Simulation summary

ωB97M-V//ωB97X-D3(BJ) gives gaseous N2F4 (name: tetrafluorohydrazine) a N 2p share of the orbital emptied by vertical ionization of 50 %, a F 2p share of the orbital emptied by vertical ionization of 40 %, a N 2s share of the orbital emptied by vertical ionization of 7 % and a root-mean-square radius of the orbital emptied by vertical ionization of 1.5 Å.
ωB97M-V//ωB97X-D3(BJ) predicts that gaseous NMe2Pr (name: N,N-dimethylpropylamine) has a N 2p share of the orbital emptied by vertical ionization of 67 %, a H 1s share of the orbital emptied by vertical ionization of 22 %, a C 2p share of the orbital emptied by vertical ionization of 6 %, a N 2s share of the orbital emptied by vertical ionization of 4 % and a root-mean-square radius of the orbital emptied by vertical ionization of 1.5 Å.
ωB97M-V//ωB97X-D3(BJ) predicts that gaseous Ta(NtBu)(NEtMe)3 (name: (tert-butylimido)tris(ethylmethylamido)tantalum (TBTEMT)) has a N 2p share of the orbital emptied by vertical ionization of 75 %, a H 1s share of the orbital emptied by vertical ionization of 15 %, a C 2p share of the orbital emptied by vertical ionization of 4 % and a root-mean-square radius of the orbital emptied by vertical ionization of 2.2 Å.
ωB97M-V//ωB97X-D3(BJ) gives gaseous Ag(Me-amd) (name: (N,N'-dimethylacetamidinato)silver) a N 2p share of the orbital emptied by vertical ionization of 87 %, a H 1s share of the orbital emptied by vertical ionization of 10 % and a root-mean-square radius of the orbital emptied by vertical ionization of 1.8 Å.
ωB97M-V//ωB97X-D3(BJ) gives gaseous WCl5(NEtMe) (name: pentachloro(ethylmethylamido)tungsten) a N 2p share of the orbital emptied by vertical ionization of 46 %, a Cl 3p share of the orbital emptied by vertical ionization of 27 %, a W 5d share of the orbital emptied by vertical ionization of 12 %, a H 1s share of the orbital emptied by vertical ionization of 8 %, a C 2p share of the orbital emptied by vertical ionization of 6 % and a root-mean-square radius of the orbital emptied by vertical ionization of 2.1 Å.
ωB97M-V//ωB97X-D3(BJ) predicts that gaseous In(NCO)3 (name: tris(isocyanato)indium) has a N 2p share of the orbital emptied by vertical ionization of 60 %, a O 2p share of the orbital emptied by vertical ionization of 35 % and a root-mean-square radius of the orbital emptied by vertical ionization of 2.3 Å.
ωB97M-V//ωB97X-D3(BJ) predicts that gaseous Sn(NEtMe)2 (name: bis(ethylmethylamido)tin) has a N 2p share of the orbital emptied by vertical ionization of 75 %, a H 1s share of the orbital emptied by vertical ionization of 13 %, a C 2p share of the orbital emptied by vertical ionization of 6 % and a root-mean-square radius of the orbital emptied by vertical ionization of 2.3 Å.
ωB97M-V//ωB97X-D3(BJ) gives gaseous FeCp(NH2) (name: amido(cyclopentadienyl)iron) (remark: spin-contaminated) a N 2p share of the orbital emptied by vertical ionization of 48 %, a C 2p share of the orbital emptied by vertical ionization of 34 %, a Fe 3d share of the orbital emptied by vertical ionization of 17 % and a root-mean-square radius of the orbital emptied by vertical ionization of 2.1 Å.
ωB97M-V//ωB97X-D3(BJ) predicts that gaseous ZrF3(NMe2) (name: (dimethylamido)trifluorozirconium) has a N 2p share of the orbital emptied by vertical ionization of 65 %, a H 1s share of the orbital emptied by vertical ionization of 17 %, a Zr 4d share of the orbital emptied by vertical ionization of 9 %, a C 2p share of the orbital emptied by vertical ionization of 4 % and a root-mean-square radius of the orbital emptied by vertical ionization of 1.6 Å.
ωB97M-V//ωB97X-D3(BJ) predicts that gaseous IrF3(NH2) (name: amidotrifluoroiridium) (remark: spin-contaminated) has a N 2p share of the orbital emptied by vertical ionization of 81 %, a Ir 5d share of the orbital emptied by vertical ionization of 16 % and a root-mean-square radius of the orbital emptied by vertical ionization of 1.3 Å.
ωB97M-V//ωB97X-D3(BJ) predicts that gaseous SnF(NH2)3 (name: triamidofluorotin) has a N 2p share of the orbital emptied by vertical ionization of 90 % and a root-mean-square radius of the orbital emptied by vertical ionization of 1.3 Å.
ωB97M-V//ωB97X-D3(BJ) predicts that gaseous HfBr(NMe2)3 (name: bromotris(dimethylamido)hafnium) has a N 2p share of the orbital emptied by vertical ionization of 66 %, a H 1s share of the orbital emptied by vertical ionization of 17 %, a Hf 5d share of the orbital emptied by vertical ionization of 8 % and a root-mean-square radius of the orbital emptied by vertical ionization of 1.6 Å.
ωB97M-V//ωB97X-D3(BJ) gives gaseous SnH3(NEt2) (name: (diethylamido)trihydridotin) a N 2p share of the orbital emptied by vertical ionization of 71 %, a H 1s share of the orbital emptied by vertical ionization of 16 %, a C 2p share of the orbital emptied by vertical ionization of 8 % and a root-mean-square radius of the orbital emptied by vertical ionization of 1.6 Å.
ωB97M-V//ωB97X-D3(BJ) predicts that gaseous BN (name: boron mononitride) has a N 2p share of the orbital emptied by vertical ionization of 72 %, a B 2p share of the orbital emptied by vertical ionization of 23 %, a share of the orbital emptied by vertical ionization that lies outside the free atoms' occupied shells of 5 % and a root-mean-square radius of the orbital emptied by vertical ionization of 1.1 Å.
ωB97M-V//ωB97X-D3(BJ) predicts that gaseous HfCl3(NH2) (name: amidotrichlorohafnium) has a N 2p share of the orbital emptied by vertical ionization of 78 %, a Cl 3p share of the orbital emptied by vertical ionization of 15 %, a Hf 5d share of the orbital emptied by vertical ionization of 6 % and a root-mean-square radius of the orbital emptied by vertical ionization of 1.6 Å.
ωB97M-V//ωB97X-D3(BJ) gives gaseous NFBr (name: bromofluoronitrogen) a N 2p share of the orbital emptied by vertical ionization of 58 %, a Br 4p share of the orbital emptied by vertical ionization of 28 %, a F 2p share of the orbital emptied by vertical ionization of 12 % and a root-mean-square radius of the orbital emptied by vertical ionization of 1.4 Å.
ωB97M-V//ωB97X-D3(BJ) gives gaseous TaCl4(NHtBu) (name: (tert-butylamido)tetrachlorotantalum) a N 2p share of the orbital emptied by vertical ionization of 55 %, a Cl 3p share of the orbital emptied by vertical ionization of 22 %, a C 2p share of the orbital emptied by vertical ionization of 12 %, a Ta 5d share of the orbital emptied by vertical ionization of 6 % and a root-mean-square radius of the orbital emptied by vertical ionization of 2.0 Å.
ωB97M-V//ωB97X-D3(BJ) gives gaseous RuCl(NH2) (name: amidochlororuthenium) (remark: spin-contaminated) a N 2p share of the orbital emptied by vertical ionization of 76 %, a Ru 4d share of the orbital emptied by vertical ionization of 19 %, a Cl 3p share of the orbital emptied by vertical ionization of 4 % and a root-mean-square radius of the orbital emptied by vertical ionization of 1.6 Å.
ωB97M-V//ωB97X-D3(BJ) gives gaseous SiH3(NH2) (name: aminosilane) a N 2p share of the orbital emptied by vertical ionization of 76 %, a H 1s share of the orbital emptied by vertical ionization of 20 % and a root-mean-square radius of the orbital emptied by vertical ionization of 1.5 Å.
ωB97M-V//ωB97X-D3(BJ) gives gaseous GaCl2(NMe2) (name: dichloro(dimethylamido)gallium) a N 2p share of the orbital emptied by vertical ionization of 70 %, a H 1s share of the orbital emptied by vertical ionization of 17 % and a root-mean-square radius of the orbital emptied by vertical ionization of 1.6 Å.
ωB97M-V//ωB97X-D3(BJ) predicts that gaseous InCl2(NC4H8) (name: dichloro(pyrrolidino)indium) has a N 2p share of the orbital emptied by vertical ionization of 70 %, a H 1s share of the orbital emptied by vertical ionization of 11 %, a C 2p share of the orbital emptied by vertical ionization of 7 %, a In 5p share of the orbital emptied by vertical ionization of 4 % and a root-mean-square radius of the orbital emptied by vertical ionization of 1.6 Å.
ωB97M-V//ωB97X-D3(BJ) gives gaseous GaH2(NiPr2) (name: (diisopropylamido)dihydridogallium) a N 2p share of the orbital emptied by vertical ionization of 70 %, a C 2p share of the orbital emptied by vertical ionization of 14 %, a Ga 4p share of the orbital emptied by vertical ionization of 8 % and a root-mean-square radius of the orbital emptied by vertical ionization of 1.6 Å.
ωB97M-V//ωB97X-D3(BJ) predicts that gaseous AlH2(NEt2) (name: (diethylamido)dihydridoaluminium) has a N 2p share of the orbital emptied by vertical ionization of 69 %, a C 2p share of the orbital emptied by vertical ionization of 10 %, a H 1s share of the orbital emptied by vertical ionization of 10 %, a Al 3p share of the orbital emptied by vertical ionization of 8 % and a root-mean-square radius of the orbital emptied by vertical ionization of 1.6 Å.
ωB97M-V//ωB97X-D3(BJ) gives gaseous Ga(NMe2) (name: (dimethylamido)gallium) a N 2p share of the orbital emptied by vertical ionization of 70 %, a H 1s share of the orbital emptied by vertical ionization of 18 %, a Ga 4p share of the orbital emptied by vertical ionization of 8 % and a root-mean-square radius of the orbital emptied by vertical ionization of 1.5 Å.